{"compound": "Cd3In", "space_group": "Immm", "system": "-0.8% uniaxial strain along [100]", "method": "PBE+D3(BJ)", "DOS within ~0.2 eV of EF [states/eV per atom]": 0.326, "average Fermi velocity [10⁵ m/s]": 12.28, "uniaxial tensile stress (negative in compression) [GPa]": -0.736}
{"compound": "monoclinic C1 N2 Nb1 Ru2", "space_group": "#6", "method": "rVV10", "DOS within ~0.2 eV of EF [states/eV per atom]": 0.746}
{"compound": "hexagonal Fe1 Pt1 Sb1", "space_group": "#189", "method": "DFT-PBEsol", "DOS within ~0.2 eV of EF [states/eV per atom]": 1.259, "spin polarisation of the electronic states near the Fermi level [%]": -62.78, "maximum atom-resolved spin moment [μB]": 2.572}
{"compound": "tetragonal Co2 Ir1 Ni1", "space_group": "#123", "system": "at 4 GPa", "method": "WC", "DOS within ~0.2 eV of EF [states/eV per atom]": 1.518, "average Fermi velocity [10⁵ m/s]": 2.612, "spin polarisation of the electronic states near the Fermi level [%]": -32.35, "maximum atom-resolved spin moment [μB]": 1.492}
{"compound": "monoclinic Cu1 O4 Sn1 Zn2", "space_group": "#12", "method": "DFT-PBE", "DOS within ~0.2 eV of EF [states/eV per atom]": 0.211}
{"compound": "hexagonal Au3 Co3 Sn2", "space_group": "#187", "method": "DFT (LDA)", "DOS within ~0.2 eV of EF [states/eV per atom]": 1.154, "spin polarisation of the electronic states near the Fermi level [%]": -42.56, "maximum atom-resolved spin moment [μB]": 0.796}
{"compound": "orthorhombic Mo1 Ti1", "space_group": "#65", "system": "+1% biaxial strain in the (001) plane, other dimensions held", "method": "revPBE", "DOS within ~0.2 eV of EF [states/eV per atom]": 1.223, "average Fermi velocity [10⁵ m/s]": 4.322}
{"compound": "tetragonal Cu1 O4 Sn3", "space_group": "#99", "method": "PBEsol+D3(BJ)", "DOS within ~0.2 eV of EF [states/eV per atom]": 0.212}
{"compound": "Fe4Ni", "space_group": "Fmmm", "system": "+2% biaxial strain in the (001) plane", "method": "WC", "DOS within ~0.2 eV of EF [states/eV per atom]": 1.017, "spin polarisation of the electronic states near the Fermi level [%]": -7.01, "maximum atom-resolved spin moment [μB]": 2.517}
{"compound": "tetragonal Co2 Ge2 Sm1", "space_group": "#139", "system": "-2.4% biaxial strain in the (001) plane", "method": "DFT-r2SCAN", "remark": "doubtful: the cells may be in different spin or electronic states, so their differences needn't come from the stated change", "DOS within ~0.2 eV of EF [states/eV per atom]": 1.153, "spin polarisation of the electronic states near the Fermi level [%]": 65.53, "maximum atom-resolved spin moment [μB]": 5.297}
{"compound": "monoclinic Nb1 Ta5", "space_group": "#10", "system": "+0.5% biaxial strain in the (001) plane", "method": "DFT-PBEsol", "DOS within ~0.2 eV of EF [states/eV per atom]": 1.316, "strain energy Es [meV/atom]": 0.790, "mean in-plane stress (negative in compression) [GPa]": 1.382}
{"compound": "tetragonal Bi1 Te1 Th1", "space_group": "#129", "method": "DFT-r2SCAN", "DOS within ~0.2 eV of EF [states/eV per atom]": 0.464, "shear modulus (VRH average) [GPa]": 30.06, "modulus of elasticity (Hill average) [GPa]": 78.84, "C11 [GPa]": 98.19, "C12 [GPa]": 68.40, "C13 [GPa]": 43.08}
{"compound": "γ′-TiNi3", "method": "revPBE", "remark": "doubtful", "DOS within ~0.2 eV of EF [states/eV per atom]": 0.241}
{"compound": "orthorhombic Hf2 Ta1 Y1", "space_group": "#25", "system": "on the lattice of YHf2V", "method": "DFT-PBE", "DOS within ~0.2 eV of EF [states/eV per atom]": 1.059, "average Fermi velocity [10⁵ m/s]": 2.605}
{"compound": "orthorhombic Se", "space_group": "#55", "method": "r²SCAN+D3(BJ)", "remark": "doubtful", "DOS within ~0.2 eV of EF [states/eV per atom]": 0.495, "average Fermi velocity [10⁵ m/s]": 8.535, "E − E(C2/m) [meV/atom]": -11.72}
{"compound": "CaMgGe2Si2", "space_group": "R3m", "system": "-1.5% uniaxial strain along [1-100]", "method": "DFT-r2SCAN", "DOS within ~0.2 eV of EF [states/eV per atom]": 0.162}
{"compound": "Pt6GeSi2", "space_group": "P31m", "method": "DFT-PBEsol", "DOS within ~0.2 eV of EF [states/eV per atom]": 0.184}
{"compound": "monoclinic Ti2 W3", "space_group": "#12", "method": "DFT-r2SCAN", "DOS within ~0.2 eV of EF [states/eV per atom]": 1.017}
{"compound": "tetragonal Ni1 Si2 Zr1", "space_group": "#123", "method": "DFT-PBE", "DOS within ~0.2 eV of EF [states/eV per atom]": 0.472, "average Fermi velocity [10⁵ m/s]": 4.769}
{"compound": "rhombohedral Cu3 Pd3 Sn2", "space_group": "#166", "method": "DFT-PBE", "DOS within ~0.2 eV of EF [states/eV per atom]": 0.342}
{"compound": "Hf3C2", "space_group": "P63/mmc", "method": "SCAN", "DOS within ~0.2 eV of EF [states/eV per atom]": 0.245}
{"compound": "hexagonal Mo3 N4 Ti1", "space_group": "#187", "method": "LAK", "DOS within ~0.2 eV of EF [states/eV per atom]": 0.414}
{"compound": "trigonal Pt1 S1 Se3 Sn1", "space_group": "#156", "method": "DFT-PBEsol", "DOS within ~0.2 eV of EF [states/eV per atom]": 0.152}
{"compound": "cubic Al1 Mn1 Ru1 Ta1", "space_group": "#216", "system": "-1% biaxial strain in the (001) plane", "method": "vdW-DF-cx", "DOS within ~0.2 eV of EF [states/eV per atom]": 0.850, "average Fermi velocity [10⁵ m/s]": 2.282, "spin polarisation of the electronic states near the Fermi level [%]": -73.48, "maximum atom-resolved spin moment [μB]": 0.856, "strain energy Es [meV/atom]": 3.292, "mean in-plane stress (negative in compression) [GPa]": -3.786}
{"compound": "monoclinic Hf1 Si4 Ti2 W1", "space_group": "#6", "system": "+2% uniaxial strain along [010], other dimensions held", "method": "DFT-PBE", "DOS within ~0.2 eV of EF [states/eV per atom]": 0.613}
{"compound": "monoclinic Ag1 Co2 Cu3", "space_group": "#6", "system": "on the lattice of Pt2AgCu3", "method": "DFT (LDA)", "DOS within ~0.2 eV of EF [states/eV per atom]": 1.021, "spin polarisation of the electronic states near the Fermi level [%]": -64.01, "maximum atom-resolved spin moment [μB]": 1.634}
{"compound": "cubic Ru3 Ta1", "space_group": "#221", "method": "DFT-PBE", "DOS within ~0.2 eV of EF [states/eV per atom]": 1.134, "average Fermi velocity [10⁵ m/s]": 4.762, "shear modulus (VRH average) [GPa]": 129.3, "modulus of elasticity (Hill average) [GPa]": 335.7, "C11 [GPa]": 390.9, "C12 [GPa]": 220.4}
{"compound": "hexagonal Co1 Rh1", "space_group": "#187", "system": "+2% biaxial strain in the (0001) plane", "method": "DFT-PBE", "remark": "doubtful", "DOS within ~0.2 eV of EF [states/eV per atom]": 1.043}
{"compound": "orthorhombic Co1 Hf1 Pt1 Si2", "space_group": "#67", "method": "DFT-PBEsol", "DOS within ~0.2 eV of EF [states/eV per atom]": 0.519, "spin polarisation of the electronic states near the Fermi level [%]": 5.43, "maximum atom-resolved spin moment [μB]": 0.132}
{"compound": "tetragonal Fe1 Ni1 Pt2", "space_group": "#123", "method": "revPBE", "DOS within ~0.2 eV of EF [states/eV per atom]": 0.785, "average Fermi velocity [10⁵ m/s]": 3.686, "spin polarisation of the electronic states near the Fermi level [%]": -54.71, "maximum atom-resolved spin moment [μB]": 3.259}
{"compound": "monoclinic Hf4 Pt1 Zn1", "space_group": "#12", "method": "DFT-PBE", "DOS within ~0.2 eV of EF [states/eV per atom]": 0.619}
{"compound": "RuCu", "space_group": "P4/mmm", "method": "DFT-PBEsol", "DOS within ~0.2 eV of EF [states/eV per atom]": 1.383, "average Fermi velocity [10⁵ m/s]": 3.747}